Simulation summary

delta-Y2S3 in P21/m by r2SCAN + spin-orbit coupling -> undoped Seebeck coefficient with scattering by density of states (900 K) -503 μV/K
Sr2AgSbO6 in P21/c by r2SCAN + spin-orbit coupling (remark: The undoped crystal's own electrons and holes change the coefficient by 10 μV/K or more up to 10¹⁸ per cm³ at 900 K, and the second set's often at heavier doping and lower temperature too. Those values hang on the gap, and on giving electrons and holes the same relaxation time. r2SCAN usually makes a gap too narrow. HSE06 gives these bands a gap of 2.50 eV) -> undoped Seebeck coefficient with scattering by density of states (900 K) -324 μV/K
Ba2CaGa2P4 in C2/m by HSE06 + spin-orbit coupling -> undoped Seebeck coefficient with scattering by density of states (600 K) -689 μV/K, undoped Seebeck coefficient with scattering by density of states (900 K) -472 μV/K
beta′-diarsenic tritelluride by HSE06 -> undoped Seebeck coefficient with scattering by density of states (300 K) -939 μV/K, undoped Seebeck coefficient with scattering by density of states (600 K) -443 μV/K, undoped Seebeck coefficient with scattering by density of states (900 K) -263 μV/K
GeSi7 in P-43m by r2SCAN + spin-orbit coupling (remark: The undoped crystal's own electrons and holes change the coefficient by 10 μV/K or more up to 10¹⁸ per cm³ at 600 K and up to 10¹⁹ at 900 K, and the second set's often at heavier doping and lower temperature too. Those values hang on the gap, and on giving electrons and holes the same relaxation time. r2SCAN usually makes a gap too narrow. HSE06 gives these bands a gap of 0.94 eV) -> undoped Seebeck coefficient with scattering by density of states (300 K) -499 μV/K, undoped Seebeck coefficient with scattering by density of states (600 K) -181 μV/K, undoped Seebeck coefficient with scattering by density of states (900 K) -63 μV/K
Rb2Sn2O3 in R-3m by r2SCAN + spin-orbit coupling -> undoped Seebeck coefficient with scattering by density of states (600 K) 614 μV/K, undoped Seebeck coefficient with scattering by density of states (900 K) 458 μV/K
Hf2Pt2AlSb in I-42d by r2SCAN + spin-orbit coupling (remark: The undoped crystal's own electrons and holes change the coefficient by 10 μV/K or more up to 10¹⁸ per cm³ at 900 K, and the second set's often at heavier doping and lower temperature too. Those values hang on the gap, and on giving electrons and holes the same relaxation time. HSE06 gives these bands a gap of 1.24 eV) -> undoped Seebeck coefficient with scattering by density of states (600 K) -470 μV/K, undoped Seebeck coefficient with scattering by density of states (900 K) -296 μV/K
BiCuS2 in Pnma by r2SCAN + spin-orbit coupling (remark: The undoped crystal's own electrons and holes change the coefficient by 10 μV/K or more up to 10¹⁹ per cm³ at 600 K and up to 10²⁰ at 900 K, and the second set's often at heavier doping and lower temperature too. Those values, of which some even have their sign reversed, hang on the gap, and on giving electrons and holes the same relaxation time. r2SCAN usually makes a gap too narrow. HSE06 gives these bands a gap of 1.07 eV) -> undoped Seebeck coefficient with scattering by density of states (300 K) -863 μV/K, undoped Seebeck coefficient with scattering by density of states (600 K) -381 μV/K, undoped Seebeck coefficient with scattering by density of states (900 K) -237 μV/K
ReNCl4 in I4 by r2SCAN + spin-orbit coupling (remark: The undoped crystal's own electrons and holes change the coefficient by 10 μV/K or more up to 10¹⁹ per cm³ at 900 K, and the second set's often at heavier doping and lower temperature too. Those values hang on the gap, and on giving electrons and holes the same relaxation time. r2SCAN usually makes a gap too narrow. HSE06 gives these bands a gap of 1.87 eV) -> undoped Seebeck coefficient with scattering by density of states (600 K) -652 μV/K, undoped Seebeck coefficient with scattering by density of states (900 K) -428 μV/K
K4P3 in Cmcm by r2SCAN + spin-orbit coupling (remark: The undoped crystal's own electrons and holes change the coefficient by 10 μV/K or more up to 10²¹ per cm³ at 300 K, up to 10²¹ at 600 K and up to 10²¹ at 900 K, and the second set's often at heavier doping and lower temperature too. Those values, of which some even have their sign reversed, hang on the overlap, and on giving electrons and holes the same relaxation time. r2SCAN can close a real gap. HSE06 gives these bands no gap) -> undoped Seebeck coefficient with scattering by density of states (300 K) -9 μV/K, undoped Seebeck coefficient with scattering by density of states (600 K) -8 μV/K, undoped Seebeck coefficient with scattering by density of states (900 K) -2 μV/K
Ba8Bi4OF2 in I4/mmm by r2SCAN + spin-orbit coupling (remark: The undoped crystal's own electrons and holes change the coefficient by 10 μV/K or more up to 10¹⁹ per cm³ at 300 K, up to 10¹⁹ at 600 K and up to 10²⁰ at 900 K, and the second set's often at heavier doping and lower temperature too. Those values hang on the gap, and on giving electrons and holes the same relaxation time. r2SCAN usually makes a gap too narrow. HSE06 gives these bands a gap of 0.38 eV) -> undoped Seebeck coefficient with scattering by density of states (300 K) 94 μV/K, undoped Seebeck coefficient with scattering by density of states (600 K) 53 μV/K, undoped Seebeck coefficient with scattering by density of states (900 K) 25 μV/K
WMo2Se2S4 in P3m1 by r2SCAN + spin-orbit coupling (remark: The undoped crystal's own electrons and holes change the coefficient by 10 μV/K or more up to 10¹⁹ per cm³ at 900 K, and the second set's often at heavier doping and lower temperature too. Those values hang on the gap, and on giving electrons and holes the same relaxation time. r2SCAN usually makes a gap too narrow. HSE06 gives these bands a gap of 1.08 eV) -> undoped Seebeck coefficient with scattering by density of states (600 K) -328 μV/K, undoped Seebeck coefficient with scattering by density of states (900 K) -256 μV/K
PbSe2 (lead diselenide) in Pa-3 by r2SCAN + spin-orbit coupling (remark: The undoped crystal's own electrons and holes change the coefficient by 10 μV/K or more up to 10¹⁸ per cm³ at 300 K, up to 10¹⁹ at 600 K and up to 10¹⁹ at 900 K, and the second set's often at heavier doping and lower temperature too. Those values hang on the gap, and on giving electrons and holes the same relaxation time. r2SCAN usually makes a gap too narrow. HSE06 gives these bands a gap of 0.32 eV) -> undoped Seebeck coefficient with scattering by density of states (300 K) -197 μV/K, undoped Seebeck coefficient with scattering by density of states (600 K) -57 μV/K, undoped Seebeck coefficient with scattering by density of states (900 K) 34 μV/K
2H-molybdenum(IV) selenide in P63/mmc by HSE06 + spin-orbit coupling -> undoped Seebeck coefficient with scattering by density of states (900 K) 594 μV/K
vacancy-ordered double perovskite rubidium hexabromostannate(IV) in Fm-3m by r2SCAN + spin-orbit coupling -> undoped Seebeck coefficient with scattering by density of states (900 K) -828 μV/K
BaYCuSe3 in Cmcm by r2SCAN + spin-orbit coupling (remark: The undoped crystal's own electrons and holes change the coefficient by 10 μV/K or more up to 10¹⁸ per cm³ at 900 K, and the second set's often at heavier doping and lower temperature too. Those values hang on the gap, and on giving electrons and holes the same relaxation time. r2SCAN usually makes a gap too narrow. HSE06 gives these bands a gap of 1.68 eV) -> undoped Seebeck coefficient with scattering by density of states (600 K) -500 μV/K, undoped Seebeck coefficient with scattering by density of states (900 K) -480 μV/K